Relaxed structures from a DFT study of these cases:
- an O vacancy with added NH near the interface of amorphous HfO2 on amorphous SiO2
- an O vacancy near the interface of amorphous HfO2 on amorphous SiO2

They can include metastable forms and reference structures, such as a clean host or a free molecule. Learned potentials proposed many of the starting structures, and made any amorphous part.

A periodic cell (HHf40NO149Si35, charge +3, net moment 1 μB), relaxed in r2SCAN:
226
Lattice="11 0 0 0 11 0 0 0 24.3671" pbc="T T T"
Hf 8.031 7.334 0.089
Si 8.006 2.314 0.197
O 7.011 3.62 0.166
Hf 3.206 10.69 0.268
O 0.745 8.585 0.477
O 1.157 3.248 0.568
O 7.045 1.167 0.933
Hf 4.332 7.566 0.873
O 9.321 2.768 1.081
Hf 10.612 4.651 1.126
Hf 10.753 10.188 1.234
O 8.731 5.711 1.291
O 6.248 8.024 1.275
O 1.5 0.223 1.375
O 9.026 8.64 1.447
Hf 7.283 10.015 1.501
O 3.919 0.807 1.889
O 3.32 9.198 1.946
O 9.111 0.135 2.027
Hf 2.217 2.117 2.051
O 0.557 5.982 2.349
O 4.206 3.273 2.354
O 3.42 6.644 2.431
Hf 5.678 1.874 2.553
O 7.397 2.91 2.943
Hf 7.818 4.898 2.927
O 5.814 10.724 2.898
O 0.231 9.077 2.993
O 0.265 1.746 3.091
Hf 9.28 1.882 3.105
O 9.79 4.156 3.242
Hf 1.727 7.66 3.221
O 1.816 3.714 3.334
O 5.886 5.427 3.425
O 7.652 9.254 3.386
Hf 3.859 4.909 3.506
Hf 9.393 8.294 3.543
Hf 3.71 10.456 3.531
O 2.651 1.114 4.041
O 8.242 6.619 3.998
Hf 0.347 5.088 4.33
O 8.309 0.637 4.478
O 5.494 1.613 4.539
O 2.839 8.757 4.537
O 2.23 6.029 4.594
O 10.95 7.146 4.619
Hf 6.71 10.262 4.83
Hf 1.119 2.097 4.984
O 3.907 3.846 5.279
O 7.441 4.428 5.309
Hf 6.612 6.341 5.327
O 4.674 10.297 5.298
O 9.88 2.421 5.374
O 6.189 8.326 5.435
O 9.22 8.955 5.508
O 0.22 0.275 5.567
O 4.579 6.344 5.608
O 1.269 3.944 5.79
O 10.042 5.276 5.995
Hf 4.404 2.045 6.127
Hf 4.226 8.41 6.158
Hf 9.248 0.553 6.283
Hf 8.847 3.782 6.454
Hf 2.859 5.243 6.496
Hf 9.963 7.36 6.468
O 2.315 1.548 6.674
O 7.358 10.811 6.704
O 7.965 6.67 6.996
O 0.414 8.563 7.183
Hf 1.169 10.64 7.183
O 5.875 2.736 7.377
O 2.747 9.452 7.356
O 4.647 0.59 7.647
O 1.14 5.892 7.62
O 8.509 1.964 7.737
O 3.409 6.943 7.664
O 3.469 3.829 7.905
O 5.109 8.929 8.004
O 10.327 10.9 7.967
O 0.308 3.036 8.211
Hf 6.579 0.795 8.3
O 8.948 4.396 8.428
O 5.821 5.676 8.501
Hf 1.662 7.709 8.558
Hf 2.148 2.487 8.779
O 1.964 0.438 8.987
Hf 7.861 6.21 8.992
O 9.862 6.798 8.973
Hf 3.786 10.319 9.042
Hf 5.324 3.753 9.116
Hf 0.088 4.813 9.069
Hf 4.913 7.41 9.293
O 8.086 10.711 9.406
O 6.986 7.831 9.64
O 3.137 8.473 9.727
O 6.696 2.277 9.78
Hf 8.632 2.828 9.772
O 0.419 9.056 9.836
O 4.015 2.264 9.856
Hf 10.035 10.638 9.925
O 5.626 10.855 9.946
O 1.603 3.879 10.242
O 1.093 6.395 10.173
O 7.227 4.582 10.305
O 3.76 6.041 10.517
O 10.035 1.527 10.633
O 9.984 4.118 10.755
N 4.083 4.738 10.788
Hf 10.443 7.58 10.864
Hf 7.12 9.566 10.875
O 5.16 8.45 11.145
O 9.198 9.198 11.102
H 7.194 4.704 11.263
O 3.547 10.556 11.267
Hf 4.478 1.35 11.535
O 8.752 6.564 11.532
Hf 2.152 5.315 11.725
O 7.385 0.054 12.129
Si 4.094 9.25 12.076
O 2.841 1.977 12.368
O 8.305 2.537 12.353
Hf 10.261 2.917 12.378
O 0.568 6.973 12.479
O 5.796 2.015 12.808
O 7.185 8.214 12.815
O 2.898 8.552 12.886
Si 7.282 1.412 12.984
Si 8.284 7.005 13.012
O 0.363 1.574 13.248
O 0.789 4.245 13.183
O 5.137 9.815 13.243
O 3.192 5.927 13.284
Si 1.933 1.405 13.583
O 9.503 7.69 13.829
O 2.19 10.839 13.781
O 7.695 5.779 13.894
Si 0.083 7.379 13.986
Si 6.122 8.739 13.998
Si 2.273 9.31 14.202
O 9.594 4.085 14.325
O 5.289 7.402 14.322
O 7.659 1.055 14.514
Si 4.246 6.129 14.473
O 0.817 8.698 14.501
O 5.049 4.724 14.59
Si 0.182 4.564 14.695
O 2.454 2.164 14.9
O 0.333 6.134 14.971
Si 8.254 4.801 15.079
O 7.054 9.492 15.075
O 3.214 9.144 15.484
O 7.139 3.777 15.635
Si 7.708 10.902 15.646
Si 5.514 3.869 15.889
O 3.53 6.353 15.912
O 4.831 2.404 15.999
O 0.521 3.791 16.033
O 9.229 10.823 16.208
Si 3.304 1.926 16.262
O 8.86 5.644 16.308
O 3.149 0.408 16.744
O 6.825 0.287 16.933
O 0.322 1.289 16.89
Si 3.377 9.836 16.941
O 5.022 4.659 17.23
Si 0.9 2.777 17.254
Si 4.316 6.132 17.319
O 2.51 2.803 17.374
Si 10.004 0.518 17.464
O 5.566 7.141 17.467
O 4.867 9.671 17.457
Si 8.964 5.679 17.94
O 2.454 9.057 18.006
Si 6.2 10.305 18.046
O 9.143 1.654 18.262
O 10.327 6.399 18.41
O 7.119 9.016 18.412
O 8.794 4.188 18.504
O 3.278 6.495 18.5
O 0.223 3.231 18.646
O 7.8 6.513 18.61
O 10.342 10.406 18.583
Si 6.575 7.508 18.673
Si 9.671 2.971 19.063
Si 2.649 7.879 19.114
O 5.953 0.147 19.386
O 1.222 7.557 19.715
Si 10.696 7.119 19.816
O 5.917 7.276 20.132
Si 9.842 10.062 20.089
O 9.834 8.45 20.19
O 3.598 8.401 20.339
O 8.373 10.646 20.432
Si 6.948 0.38 20.628
O 9.54 2.84 20.677
O 7.108 1.97 20.811
O 10.485 6.059 21.041
O 10.869 10.781 21.137
Si 4.701 7.534 21.159
Si 8.237 2.772 21.632
O 3.963 6.184 21.677
O 6.215 10.815 21.949
O 7.696 4.237 22.048
O 5.353 8.354 22.426
O 1.019 7.472 22.514
Si 0.372 0.267 22.582
O 0.927 1.809 22.589
Si 10.664 6.518 22.585
O 2.545 4.052 22.776
O 5.138 4.128 22.784
Si 3.829 5.083 22.875
O 8.484 1.981 23.05
Si 6.062 9.678 23.046
O 1.686 10.242 22.962
O 9.401 7.37 23.089
Si 6.625 4.555 23.227
Si 1.899 2.753 23.502
Si 1.568 8.61 23.476
O 10.839 5.322 23.677
O 6.714 6.089 23.655
O 7.468 9.336 23.809
O 10.372 10.943 23.787
O 3.141 8.584 23.874
O 2.989 1.736 24.171
O 3.858 5.907 24.266
O 5.176 10.237 24.309

A periodic cell (HHf40NO149Si35, charge +4), relaxed in r2SCAN:
226
Lattice="11 0 0 0 11 0 0 0 24.3671" pbc="T T T"
O 6.957 3.601 0.147
Hf 7.989 7.322 0.078
Si 7.94 2.298 0.169
Hf 3.199 10.711 0.229
O 0.705 8.593 0.482
O 1.111 3.252 0.567
Hf 4.305 7.583 0.809
O 6.988 1.179 0.969
O 9.268 2.746 1.042
Hf 10.561 4.636 1.091
O 6.212 8.029 1.255
Hf 10.737 10.203 1.25
O 1.5 0.212 1.366
O 8.681 5.718 1.351
O 8.97 8.603 1.468
Hf 7.229 9.996 1.506
O 3.908 0.836 1.865
O 3.31 9.217 1.907
O 9.039 0.094 1.97
Hf 2.175 2.097 2.029
O 0.528 5.942 2.316
O 4.185 3.328 2.418
O 3.422 6.667 2.398
Hf 5.642 1.902 2.562
O 5.754 10.722 2.92
Hf 9.216 1.856 3.029
O 7.348 2.956 2.965
Hf 7.838 4.928 3.022
O 0.178 9.049 2.988
O 0.171 1.61 3.066
O 9.765 4.09 3.243
Hf 1.676 7.629 3.176
O 1.62 3.578 3.371
O 7.577 9.222 3.415
Hf 3.976 5.026 3.528
O 5.937 5.469 3.533
Hf 9.325 8.268 3.522
Hf 3.662 10.447 3.498
O 2.629 1.112 3.994
O 8.25 6.613 4.158
Hf 0.325 5.025 4.293
O 8.283 0.584 4.386
O 2.208 5.985 4.521
O 2.806 8.724 4.508
O 5.536 1.603 4.58
O 10.945 7.119 4.586
Hf 6.616 10.272 4.84
Hf 1.083 2.079 4.925
O 3.88 3.846 5.241
O 4.597 10.294 5.317
O 0.385 0.123 5.452
O 9.908 2.246 5.49
O 7.44 4.393 5.496
O 4.519 6.334 5.532
O 6.164 8.318 5.517
O 9.295 9.088 5.476
Hf 6.632 6.299 5.567
O 1.249 3.915 5.816
O 10.013 5.17 5.926
Hf 9.371 0.094 6
Hf 4.467 2.141 6.123
Hf 4.18 8.379 6.112
Hf 2.792 5.243 6.434
Hf 8.89 3.636 6.548
Hf 10.1 7.226 6.459
O 2.343 1.554 6.651
O 7.355 10.948 6.674
O 8.159 6.806 6.996
O 0.379 8.678 7.135
Hf 1.226 10.665 7.167
O 5.891 2.839 7.441
O 2.745 9.405 7.443
O 0.946 6.06 7.459
O 3.349 6.925 7.62
O 4.551 0.77 7.803
O 3.526 3.921 7.824
O 10.377 0.098 7.875
O 5.052 8.922 7.997
O 8.376 2.187 8.097
O 5.96 5.86 8.059
Hf 6.659 0.93 8.315
O 0.745 3.186 8.502
O 9.226 4.494 8.453
Hf 1.627 7.771 8.457
Hf 2.465 2.333 8.634
O 2.062 0.385 9.02
Hf 7.968 6.257 8.99
O 9.954 6.926 9.01
Hf 5.368 4.002 9.081
Hf 0.126 4.917 9.147
Hf 3.874 10.258 9.07
Hf 4.992 7.317 9.209
O 8.13 10.726 9.349
O 6.99 7.861 9.604
O 0.455 9.137 9.812
O 5.721 10.821 9.818
Hf 10.068 10.784 9.844
O 7.159 4.646 9.95
O 3.121 8.25 9.888
O 6.521 2.279 10.018
O 4.03 2.661 9.97
Hf 8.498 3.023 9.965
O 1.21 6.451 10.066
O 4.211 5.711 10.268
O 10.011 1.596 10.608
O 1.695 3.9 10.711
O 10.154 4.162 10.841
Hf 7.191 9.582 10.795
Hf 10.467 7.711 10.871
O 5.193 8.501 11.146
O 9.244 9.329 11.1
O 8.726 6.576 11.305
O 3.794 10.697 11.271
Hf 4.93 1.478 11.392
Hf 2.808 6.721 11.49
N 2.349 4.467 11.568
O 7.071 0.2 12.019
Si 4.289 9.424 12.128
H 2.859 3.738 12.15
O 8.384 2.545 12.324
O 3.222 2.02 12.364
Hf 10.39 2.902 12.438
O 0.841 7.083 12.364
O 2.973 8.64 12.72
Si 8.315 6.928 12.835
O 7.244 8.181 12.761
O 0.646 1.492 12.907
O 5.878 2.203 12.948
Si 7.321 1.49 13.002
O 3.57 6.205 13.205
Si 2.177 1.438 13.447
O 0.804 4.088 13.378
O 9.665 7.648 13.413
O 5.237 9.754 13.406
O 2.424 10.863 13.712
O 7.834 5.747 13.813
Si 0.2 7.374 13.854
Si 6.315 8.704 14.058
Si 2.326 9.349 14.129
O 0.852 8.751 14.348
O 7.848 1.004 14.44
O 9.624 4.016 14.457
Si 4.444 6.182 14.546
O 5.087 4.705 14.602
O 5.573 7.38 14.558
Si 0.2 4.553 14.803
O 2.468 2.167 14.859
O 0.328 6.169 14.886
O 7.344 9.458 15.03
Si 8.285 4.803 15.087
O 3.216 9.056 15.408
O 7.168 3.784 15.644
Si 7.92 10.886 15.614
Si 5.542 3.836 15.898
O 3.6 6.354 15.918
O 4.867 2.365 15.976
Si 3.328 1.895 16.216
O 0.569 3.938 16.217
O 9.437 10.849 16.161
O 8.834 5.726 16.288
O 3.16 0.358 16.654
Si 3.474 9.797 16.839
O 7.037 0.249 16.905
O 0.423 1.349 16.911
O 5.043 4.626 17.238
O 5.026 9.697 17.155
Si 0.988 2.823 17.339
O 2.6 2.786 17.363
Si 4.301 6.078 17.367
Si 10.124 0.547 17.468
O 5.494 7.127 17.622
Si 8.989 5.705 17.921
Si 6.288 10.267 17.944
O 2.636 9.014 17.962
O 9.228 1.663 18.252
O 8.926 4.191 18.431
O 10.328 6.479 18.374
O 7.141 8.961 18.401
O 3.199 6.401 18.505
O 7.781 6.435 18.639
O 10.419 10.416 18.581
Si 6.594 7.472 18.746
O 0.324 3.191 18.767
Si 9.737 2.972 19.078
Si 2.685 7.847 19.095
O 5.942 0.104 19.273
O 1.224 7.657 19.68
Si 10.708 7.171 19.792
Si 9.841 10.086 20.065
O 6.008 7.287 20.244
O 9.822 8.477 20.188
O 3.653 8.355 20.309
O 8.36 10.667 20.34
Si 6.91 0.344 20.542
O 9.482 2.838 20.674
O 7.039 1.932 20.77
O 10.497 6.09 21.002
O 10.82 10.811 21.149
Si 4.721 7.507 21.189
Si 8.159 2.74 21.599
O 3.951 6.16 21.657
O 6.189 10.715 21.846
O 7.621 4.204 22.021
O 0.976 7.49 22.516
O 5.307 8.31 22.506
Si 0.325 0.288 22.589
O 0.873 1.831 22.589
Si 10.627 6.527 22.558
O 2.483 4.068 22.763
O 5.077 4.105 22.796
Si 3.781 5.076 22.862
O 8.392 1.94 23.022
Si 6.05 9.665 23.026
O 1.642 10.266 22.961
O 9.352 7.358 23.071
Si 6.57 4.533 23.213
Si 1.85 2.77 23.492
Si 1.519 8.634 23.471
O 10.781 5.321 23.653
O 6.682 6.064 23.655
O 3.096 8.617 23.85
O 7.45 9.339 23.809
O 10.344 10.96 23.808
O 2.947 1.76 24.163
O 3.803 5.917 24.243
O 5.168 10.271 24.273

A periodic cell (HHf40NO149Si35, charge +2), relaxed in r2SCAN:
226
Lattice="11 0 0 0 11 0 0 0 24.3671" pbc="T T T"
Hf 7.992 7.337 0.12
Si 7.916 2.321 0.201
O 6.921 3.621 0.175
Hf 3.206 10.757 0.214
O 0.642 8.657 0.458
O 1.121 3.268 0.561
Hf 4.301 7.636 0.806
O 6.973 1.191 0.979
O 9.256 2.766 1.049
Hf 10.567 4.643 1.111
O 1.527 0.232 1.321
O 6.214 8.058 1.267
Hf 10.744 10.269 1.29
O 8.693 5.732 1.356
O 8.969 8.632 1.477
Hf 7.232 10.023 1.521
O 3.932 0.851 1.843
O 3.309 9.232 1.91
O 9.027 0.118 1.999
Hf 2.193 2.11 2.025
O 0.555 5.947 2.303
O 4.19 3.338 2.414
O 3.439 6.695 2.39
Hf 5.642 1.914 2.613
O 5.766 10.738 2.929
O 0.196 1.591 3.007
O 7.36 2.954 2.971
Hf 7.845 4.931 3.041
O 0.2 9.068 2.983
Hf 9.245 1.877 3.073
O 9.792 4.101 3.223
Hf 1.697 7.643 3.2
O 1.628 3.576 3.344
O 7.59 9.237 3.422
Hf 3.998 5.047 3.52
O 5.947 5.49 3.477
Hf 9.344 8.285 3.534
Hf 3.686 10.449 3.502
O 2.615 1.087 3.928
O 8.265 6.633 4.135
Hf 0.359 5.028 4.29
O 8.273 0.613 4.414
O 2.242 5.992 4.514
O 2.816 8.731 4.518
O 5.49 1.606 4.614
O 10.972 7.123 4.568
Hf 1.129 2.072 4.926
Hf 6.633 10.268 4.857
O 3.93 3.865 5.222
O 4.619 10.258 5.308
O 0.408 0.141 5.432
O 9.953 2.259 5.358
O 7.47 4.398 5.391
O 4.548 6.334 5.506
O 6.195 8.306 5.512
O 9.341 9.103 5.464
Hf 6.661 6.303 5.574
O 1.31 3.924 5.765
O 10.039 5.158 5.895
Hf 9.404 0.105 6.016
Hf 4.219 8.361 6.133
Hf 4.475 2.179 6.22
Hf 2.85 5.218 6.426
Hf 8.899 3.597 6.465
Hf 10.149 7.223 6.465
O 2.416 1.529 6.599
O 7.404 10.845 6.676
O 8.177 6.811 6.935
O 0.459 8.659 7.079
Hf 1.31 10.678 7.132
O 0.993 6.075 7.364
O 5.959 2.836 7.461
O 2.803 9.389 7.452
O 3.4 6.883 7.611
O 10.442 0 7.83
O 4.682 0.703 7.77
O 3.558 3.815 7.815
O 8.477 2.089 7.939
O 6.005 5.828 8.027
O 5.097 8.874 8.009
O 0.665 3.102 8.163
Hf 6.75 0.884 8.3
O 9.188 4.451 8.312
Hf 1.68 7.755 8.444
Hf 2.401 2.412 8.803
Hf 0.165 4.831 8.948
Hf 7.965 6.193 8.911
O 9.937 6.889 8.903
O 2.118 0.405 8.958
Hf 3.943 10.28 9.048
Hf 5.423 3.941 9.159
Hf 5.02 7.284 9.255
O 8.219 10.672 9.337
O 7.065 7.806 9.618
O 0.512 9.067 9.757
Hf 10.167 10.707 9.794
O 5.821 10.792 9.847
O 6.693 2.229 9.938
Hf 8.639 2.982 9.885
O 7.215 4.605 9.938
O 3.153 8.106 9.909
O 1.173 6.387 9.968
O 4.148 2.545 10.085
O 1.615 3.749 10.244
O 4.281 5.593 10.227
O 10.274 1.606 10.263
O 10.103 4.296 10.617
Hf 10.475 7.596 10.793
Hf 7.274 9.536 10.811
O 5.252 8.466 11.096
O 9.33 9.272 11.094
O 3.771 10.628 11.133
Hf 5.252 1.378 11.449
Hf 2.73 6.375 11.421
N 1.963 4.315 11.543
O 8.791 6.575 11.453
Hf 0.059 2.951 11.899
H 2.724 3.714 11.874
O 7.251 0.24 11.991
Si 4.242 9.365 12.012
O 1.408 1.573 12.18
O 8.927 2.408 12.171
O 0.75 6.998 12.326
O 6.365 2.458 12.689
O 2.979 8.624 12.723
O 7.286 8.234 12.768
O 3.909 1.525 12.858
Si 7.706 1.59 12.884
Si 8.34 6.96 12.961
O 3.406 6.164 13.233
O 5.24 9.818 13.237
Si 2.428 1.271 13.4
O 0.333 3.483 13.727
O 9.65 7.626 13.655
O 2 10.756 13.784
Si 0.192 7.183 13.872
O 7.706 5.864 13.961
Si 6.256 8.767 13.976
Si 2.306 9.248 14.13
O 7.943 1.059 14.4
O 5.446 7.459 14.427
Si 4.324 6.26 14.549
O 0.989 8.419 14.494
O 4.932 4.777 14.676
O 2.381 2.074 14.821
O 0.29 5.877 14.768
O 9.279 4.076 14.978
Si 10.871 4.318 14.987
O 7.228 9.536 14.994
Si 8.052 5.022 15.341
O 3.3 9.153 15.376
Si 7.857 10.945 15.57
O 4.762 2.422 15.975
Si 5.332 3.928 16
O 6.939 4.029 15.95
O 3.564 6.541 15.958
Si 3.24 1.904 16.189
O 9.335 10.831 16.219
O 0.43 3.911 16.423
O 8.528 6.059 16.495
O 3.194 0.385 16.686
O 6.918 0.282 16.845
Si 3.456 9.826 16.84
O 0.368 1.283 16.998
O 4.697 4.637 17.325
O 4.971 9.617 17.278
O 2.521 2.748 17.373
Si 0.917 2.76 17.438
Si 4.231 6.185 17.403
Si 10.023 0.541 17.509
O 5.597 7.021 17.621
Si 6.269 10.273 17.928
O 2.541 9.12 17.965
Si 8.904 5.82 18.058
O 9.135 1.695 18.262
O 8.959 4.261 18.431
O 10.273 6.586 18.43
O 7.162 8.978 18.368
O 3.198 6.597 18.57
O 10.291 10.418 18.638
Si 6.588 7.51 18.794
O 0.288 3.084 18.898
O 7.778 6.471 18.988
Si 9.675 2.99 19.098
Si 2.609 8.008 19.144
O 5.937 0.114 19.263
O 1.15 7.785 19.715
Si 10.656 7.246 19.854
Si 9.766 10.123 20.139
O 5.87 7.482 20.237
O 9.755 8.52 20.312
O 3.52 8.501 20.415
O 8.292 10.703 20.437
Si 6.832 0.364 20.575
O 9.37 2.861 20.685
O 6.928 1.952 20.827
O 10.496 6.121 21.03
Si 4.614 7.608 21.221
O 10.763 10.878 21.178
Si 8.07 2.761 21.629
O 3.893 6.216 21.64
O 6.085 10.707 21.852
O 7.558 4.234 22.049
O 0.971 7.514 22.536
Si 0.298 0.343 22.612
O 0.858 1.879 22.583
Si 10.627 6.544 22.591
O 5.253 8.316 22.572
O 2.455 4.113 22.747
O 5.034 4.169 22.816
Si 3.737 5.139 22.857
O 1.611 10.309 22.938
O 8.336 1.964 23.042
O 9.342 7.359 23.099
Si 6.033 9.668 23.055
Si 6.528 4.57 23.258
Si 1.847 2.805 23.483
Si 1.485 8.69 23.473
O 10.79 5.329 23.665
O 6.652 6.095 23.707
O 10.332 0.037 23.846
O 7.449 9.354 23.799
O 3.059 8.676 23.86
O 2.964 1.792 24.115
O 3.746 5.985 24.228
O 5.177 10.267 24.318

A periodic cell (HHf40NO149Si35, charge +3, net moment 1 μB), relaxed in r2SCAN:
226
Lattice="11 0 0 0 11 0 0 0 24.3671" pbc="T T T"
Hf 8.001 7.356 0.058
Si 7.962 2.323 0.159
O 6.985 3.646 0.151
Hf 3.199 10.707 0.233
O 0.685 8.611 0.455
O 1.131 3.251 0.551
O 7.008 1.188 0.921
Hf 4.309 7.592 0.853
O 9.29 2.766 1.027
Hf 10.594 4.647 1.073
O 8.718 5.731 1.235
Hf 10.735 10.232 1.223
O 1.504 0.222 1.31
O 6.224 8.038 1.26
O 8.995 8.646 1.427
Hf 7.254 10.031 1.504
O 3.93 0.813 1.849
O 3.314 9.219 1.919
O 9.067 0.133 2.006
Hf 2.214 2.102 2.009
O 4.183 3.286 2.349
O 0.555 5.968 2.297
O 3.406 6.682 2.434
Hf 5.661 1.887 2.559
O 7.382 2.923 2.92
Hf 7.815 4.905 2.852
O 5.805 10.748 2.929
O 0.245 1.702 2.99
O 0.201 9.104 2.963
Hf 9.265 1.895 3.066
O 9.77 4.162 3.156
Hf 1.678 7.67 3.191
O 1.76 3.662 3.341
O 5.881 5.413 3.384
O 7.616 9.239 3.377
Hf 3.863 4.946 3.482
Hf 9.363 8.291 3.486
Hf 3.718 10.451 3.51
O 2.608 1.068 3.935
O 8.226 6.602 3.957
Hf 0.327 5.071 4.271
O 8.25 0.628 4.432
O 10.937 7.165 4.542
O 2.808 8.753 4.5
O 5.479 1.652 4.565
O 2.188 6.017 4.577
Hf 1.121 2.091 4.893
Hf 6.696 10.207 4.869
O 9.963 2.415 5.218
O 3.876 3.847 5.218
O 7.423 4.397 5.327
Hf 6.594 6.279 5.287
O 4.674 10.254 5.299
O 6.168 8.263 5.384
O 0.285 0.237 5.5
O 4.536 6.289 5.532
O 9.219 8.972 5.467
O 1.233 3.915 5.803
O 10.049 5.307 5.868
Hf 9.272 0.487 6.145
Hf 4.2 8.319 6.079
Hf 4.498 2.177 6.165
Hf 8.889 3.738 6.418
Hf 9.933 7.328 6.396
Hf 2.778 5.206 6.468
O 2.397 1.526 6.57
O 7.372 10.701 6.778
O 7.959 6.659 6.918
O 0.43 8.51 7.141
Hf 1.191 10.524 7.098
O 8.444 1.925 7.269
O 2.829 9.415 7.286
O 6.011 2.809 7.471
O 3.324 6.885 7.627
O 4.703 0.752 7.762
O 3.543 3.76 7.754
O 1.084 5.81 7.751
O 5.118 8.732 7.928
O 10.376 10.955 7.909
Hf 6.801 0.954 8.284
O 9.141 4.425 8.323
O 5.704 5.689 8.357
Hf 2.284 2.285 8.535
O 0.539 3.051 8.479
Hf 1.639 7.682 8.573
O 2.113 0.299 8.861
Hf 7.792 6.041 8.863
Hf 3.996 10.22 8.894
O 9.749 6.818 9.044
Hf 5.289 3.782 9.123
Hf 0.001 4.793 9.221
Hf 4.876 7.316 9.3
O 6.085 10.442 9.555
O 8.473 0.997 9.685
O 6.915 7.619 9.742
O 3.146 8.455 9.703
O 0.405 9.124 9.789
Hf 10.214 10.842 9.887
O 3.674 2.647 9.984
O 7.144 4.428 9.972
O 6.12 2.146 10.145
O 0.986 6.553 10.244
Hf 8.198 2.817 10.578
O 3.671 5.896 10.661
O 1.482 4.176 10.824
Hf 10.305 7.715 10.786
O 9.049 9.373 10.779
O 0.131 1.19 10.9
O 9.933 3.824 10.864
N 4.648 5.041 10.995
Hf 7.019 9.377 10.967
O 5.083 8.401 11.22
O 3.895 10.692 11.2
Hf 4.344 1.617 11.554
O 8.794 6.642 11.665
Hf 0.405 2.842 11.941
H 4.728 5.013 12.023
Hf 1.861 5.782 12.044
Si 4.112 9.329 12.129
O 7.08 10.938 12.173
O 2.567 2.093 12.43
O 8.094 2.362 12.445
O 0.405 7.163 12.578
O 2.758 8.731 12.788
O 7.097 8.155 12.895
O 5.571 1.924 13.017
Si 7.07 1.274 13.095
Si 8.234 6.974 13.129
O 0.829 4.504 13.347
O 3.287 6.046 13.393
O 5.05 9.704 13.426
O 0.394 1.926 13.722
Si 1.931 1.518 13.866
O 2.158 10.942 13.858
O 7.63 5.746 13.97
O 9.359 7.753 14.011
Si 10.938 7.5 14.14
Si 6.101 8.682 14.143
Si 2.19 9.393 14.203
O 0.715 8.839 14.526
O 7.505 0.951 14.598
O 5.34 7.339 14.574
O 9.575 4.222 14.716
Si 4.253 6.117 14.686
O 4.956 4.655 14.788
Si 0.135 4.652 14.857
O 2.767 2.203 15.028
O 0.289 6.263 15.095
O 7.099 9.413 15.168
Si 8.208 4.911 15.261
O 3.132 9.12 15.464
Si 7.754 10.829 15.716
O 7.13 3.855 15.837
O 0.743 3.901 16.125
Si 5.526 3.851 16.1
O 3.507 6.355 16.102
O 9.319 10.846 16.147
O 4.982 2.337 16.293
O 8.593 5.96 16.432
Si 3.44 1.885 16.467
O 3.198 0.35 16.84
O 0.384 1.344 16.883
Si 3.433 9.77 16.922
O 6.985 0.183 17.077
Si 0.98 2.813 17.318
O 4.975 9.588 17.269
Si 10.05 0.567 17.42
O 4.958 4.617 17.423
O 2.581 2.74 17.538
Si 4.275 6.09 17.516
O 5.551 7.058 17.69
Si 8.916 5.79 18.014
O 2.566 9.009 18.034
Si 6.21 10.201 18.078
O 9.17 1.703 18.191
O 8.89 4.233 18.375
O 10.291 6.54 18.395
O 7.093 8.931 18.56
O 10.336 10.453 18.56
O 0.263 3.226 18.705
O 3.227 6.457 18.685
O 7.796 6.44 18.936
Si 6.566 7.435 18.883
Si 9.682 3.004 19.02
Si 2.641 7.894 19.208
O 5.835 0.064 19.383
O 1.171 7.697 19.748
Si 10.653 7.22 19.821
Si 9.793 10.136 20.059
O 9.771 8.529 20.208
O 5.888 7.257 20.329
O 3.576 8.441 20.432
O 8.317 10.728 20.361
Si 6.858 0.381 20.592
O 9.434 2.868 20.619
O 6.988 1.975 20.773
O 10.456 6.113 21.004
O 10.804 10.854 21.117
Si 4.636 7.552 21.283
Si 8.135 2.778 21.577
O 3.859 6.216 21.751
O 6.173 10.784 21.926
O 7.61 4.244 22.006
O 0.994 7.48 22.51
Si 0.328 0.294 22.565
O 0.891 1.832 22.569
Si 10.637 6.533 22.559
O 5.293 8.352 22.559
O 2.492 4.07 22.772
O 5.081 4.144 22.798
Si 3.769 5.089 22.919
O 1.637 10.257 22.924
O 8.395 1.988 22.997
O 9.374 7.382 23.067
Si 6.047 9.697 23.073
Si 6.576 4.573 23.212
Si 1.865 2.761 23.484
Si 1.519 8.638 23.461
O 10.809 5.315 23.622
O 6.675 6.106 23.639
O 7.465 9.368 23.805
O 10.333 10.981 23.776
O 3.091 8.612 23.866
O 2.972 1.755 24.138
O 3.811 5.895 24.318
O 5.182 10.273 24.336
